Simulation summary

Within DFT-r2SCAN, Bi2BaO4 in Cmcm is found to have a cell volume per atom of 17.4 Å^3/atom.
Within WC, GaInPSb in R3m (+1.2% strain applied along the [0001] axis) is found to have a cell volume per atom of 27.7 Å^3/atom.
NaCdBi in F-43m was studied in DFT-PBEsol, where its modulus of rigidity (Hill average) equals 14.39 GPa, its VRH Young's modulus equals 37.48 GPa, its elastic stiffness c11 equals 48.82 GPa, its elastic stiffness c12 equals 22.96 GPa, its elastic stiffness c44 equals 15.45 GPa and its Poisson's ratio νH in the Hill approximation equals 0.302.
AlNiRuMn in F-43m was studied in WC, where its density of states within about 0.2 eV of the Fermi energy equals 0.654 states/eV per atom, its mean Fermi velocity ⟨vF⟩ equals 1.559 10⁵ m/s, its spin polarization P close to the Fermi level equals 73.22 % and its largest on-site spin moment equals 3.034 Bohr magnetons.
Within N12, Cu3BaO4 in Cmmm is found to have a density of states within about 0.2 eV of the Fermi energy of 0.323 states/eV per atom, a spin polarization P close to the Fermi level of 2.62 % and a largest on-site spin moment of 0.207 Bohr magnetons.
Within rVV10, SnPdS3 in C2/m is found to have a conduction-band effective mass of 0.38 m_e.
TlInSeCl6 in I-4 was studied in DFT-r2SCAN, where its unit cell dimension a equals 7.009 Å, its unit-cell edge length c equals 9.915 Å, its D_calc equals 4.165 g/cm³, its mean nearest-neighbour (NN) spacing equals 2.653 Å, its shortest center-to-vertex distance in the Tl coordination polyhedron equals 3.488 Å and its maximum first-shell Tl–neighbour separation r_max equals 3.523 Å.
iron(III) tantalate in I-4m2 was studied in r²SCAN0, where its calculated energy gap equals 4.72 eV.
MoPt in Amm2 was studied in DFT-PBEsol, where its density of states within about 0.2 eV of the Fermi energy equals 0.699 states/eV per atom.
NaSr2AcTe2Se2 in P2/m (+2% uniaxial strain along [010]) was studied in optB86b-vdW, where its calculated direct gap Eg,dir equals 1.320 eV.
HfTi3 in Cmcm was studied in mBEEF (remark: doubtful: it includes the strain energy of another functional's geometry), where its formation energy from the elements equals 0.03 eV per atom.
Within CHGNet 0.3.0 (machine-learned potential), magnesium cyanamide in R-3m (+0.5% strain applied along the [0001] axis) is found to have a cell volume per atom of 11.3 Å^3/atom.
Within MACE-MPA-0 (machine-learned potential), ZnCo3Ca2 in R-3m (remark: without LO-TO splitting) is found to have a highest Γ-point phonon frequency of 201 cm-1.
Within DFT-r2SCAN, Ti2SeO in P-62m is found to have a density of states within about 0.4 eV of the Fermi energy of 0.236 states/eV per atom and a maximum zone-centre vibrational frequency of the computational cell of 427.4 cm-1.
SnMnRb2S4 in I-42m was studied in PBEsol+U, where its largest on-site spin moment equals 4.536 Bohr magnetons.
MgCdHgSe3 in Cm was studied in M06-2X, where its calculated energy gap equals 3.81 eV.
Within r²SCAN+SOC, tantalum nitride in P-62m (at a pressure of 6 GPa) is found to have a density of states within about 0.2 eV of the Fermi energy of 0.085 states/eV per atom.
Sb2O2Se in P21/m was studied in HSE06+D3(BJ), where its formation energy from the elements equals -0.80 eV per atom.
Within PET-OMAD-S (machine-learned potential), TaTi2Al4 in I4/mmm is found to have a formation energy from the elements of -0.26 eV per atom.
InPS3 in C2/m was studied in PET-OMAD-S+D3(BJ) (machine-learned potential), where its lowest Γ-point phonon frequency excluding acoustic modes (imaginary reported as negative) equals -153.6 cm-1.
Within DFT-r2SCAN, Ni4Nb in I4/m is found to have a density of states within about 0.2 eV of the Fermi energy of 1.148 states/eV per atom.
CuMgP in F-43m was studied in DFT-PBEsol (remark: doubtful), where its conduction-band effective mass equals 0.10 m_e.
Within WC, PdLiP in F-43m is found to have a density of states within about 0.2 eV of the Fermi energy of 0.527 states/eV per atom and a mean Fermi velocity ⟨vF⟩ of 7.150 10⁵ m/s.
YMg5 in P2/m was studied in DFT (LDA), where its density of states within about 0.4 eV of the Fermi energy equals 0.630 states/eV per atom.
Within r²SCAN+D3(BJ)-ATM, HgAgPTe4 in Pc is found to have a hole effective mass (harmonic mean over directions) of 0.206 m_e.
Zn2MgF6 in P-31m was studied in DFT-PBEsol, where its calculated direct gap Eg,dir equals 4.726 eV.
Within PET-OMAD-S+D3(BJ) (machine-learned potential), Hf2SnSSe5 in P3m1 (+1.6% uniaxial strain along [11-20]) is found to have a lowest Γ-point phonon frequency excluding acoustic modes (imaginary reported as negative) of 25.25 cm-1.
Al3ScN4 in P3m1 (+0.5% biaxial strain parallel to (0001)) was studied in DFT (LDA), where its cell volume per atom equals 11.2 Å^3/atom.
PbHgAg2Te4 in I-42m was studied in DFT-r2SCAN, where its D_calc equals 6.757 g/cm³, its mean nearest-neighbour (NN) spacing equals 2.799 Å, its unit cell dimension a equals 6.554 Å, its unit-cell edge length c equals 12.98 Å and its avg. NN distance at the Pb site (4 neighbors) equals 2.924 Å.
CdSr2O2ClBr in I4mm was studied in MS1, where its conduction-band effective mass equals 0.34 m_e.
Within DFT-PBEsol, SnPbSc2O6 in R3 (remark: without LO-TO splitting) is found to have a highest Γ-point phonon frequency of 654 cm-1.
Within DFT-HSE06, Al2GaInSb4 in Amm2 is found to have a calculated direct gap Eg,dir of 0.795 eV.